Formula & Symmetry & Case & Theory & Remark & Result & experiment \\
\hline
Hf1 S5 & Cmcm & - & rev-vdW-DF2 & doubtful & reflectance at 589 nm 37.91 %; 589 nm extinction coefficient 1.678 & - \\
Ag1 Hf1 & P4/nmm & - & rMS-RPBEl & - & reflectance at 589 nm 55.80 %; refractive index at a wavelength of 589 nm 3.768; 589 nm extinction coefficient 3.371; refractive index at a wavelength of 193 nm 1.790; 193 nm extinction coefficient 1.865 & - \\
SnGe5Se5Te & P2/m & at 2 GPa & DFT (r2SCAN) & - & reflectance at 589 nm 74.47 %; refractive index at a wavelength of 589 nm 4.395; 589 nm extinction coefficient 6.306; refractive index at a wavelength of 193 nm 1.004; 193 nm extinction coefficient 1.368 & - \\
Sn2BiSbTe5 & P1 & P1 order with 33% unlike pairs & DFT (PBEsol) & - & reflectance at 589 nm 68.19 %; refractive index at a wavelength of 589 nm 3.281; 589 nm extinction coefficient 4.788; refractive index at a wavelength of 193 nm 1.485; 193 nm extinction coefficient 1.870 & - \\
Al2 Pd5 & C2/c & - & DFT (r2SCAN) & - & reflectance at 589 nm 60.16 %; refractive index at a wavelength of 589 nm 2.173; 589 nm extinction coefficient 3.428; refractive index at a wavelength of 193 nm 1.422; 193 nm extinction coefficient 1.442 & - \\
magnesium aluminate spinel & - & - & HSE06+BSE & - & reflectance at 589 nm 7.813 %; refractive index at a wavelength of 589 nm 1.776 & refractive index = 1.718 (spinel, at 589 nm, red gem spinel) \\
ordered Ta$_{2}$Se$_{0.25}$S$_{0.75}$ & I4mm & under 6 GPa & rev-vdW-DF2 & - & reflectance at 589 nm 53.19 %; refractive index at a wavelength of 589 nm 3.119; 589 nm extinction coefficient 3.112; refractive index at a wavelength of 193 nm 1.963; 193 nm extinction coefficient 2.640 & - \\
Al1 B3 N1 P3 & Pm & - & DFT (r2SCAN) & - & reflectance at 589 nm 26.16 %; refractive index at a wavelength of 589 nm 3.081; 589 nm extinction coefficient 0.187; refractive index at a wavelength of 193 nm 2.908; 193 nm extinction coefficient 2.941 & - \\